Crystal	Space group	Case	Theory	Remark	Result
LiTi9Co2C9	P4/mmm, No. 123	double counting: fixed, bands: pbesol, kelvin: 600	PBEsol+DMFT at 600 K with a fixed double counting, paramagnetic	-	paramagnet's gap by DMFT 0.0 eV; mass enhancement by DMFT 2.08; electronic heat capacity coefficient γ by DMFT, per formula unit 54.9 mJ/(mol K²); paramagnet's largest lasting local moment along one axis by DMFT 0.95 μB; largest instantaneous local moment along one axis by DMFT 1.61 μB
(1-11) Ag2MnCO2F6 surface	P-1, No. 2	-	r2SCAN meta-GGA	-	surface energy 0.14 J/m2
Sc3TiMnP5	R3m, No. 160	-	r²SCAN+rVV10	the magnetic order is undecided	largest atomic moment 3.42 μB; magnetisation 0.23 T; size of the spin polarisation at Fermi level 0.00 %; lead of parallel spins over the best other order 0.0 meV per magnetic atom
La2ZnRhSe6	P2_1/c, No. 14	-	r²SCAN+rVV10	-	calculated least direct gap 0.94 eV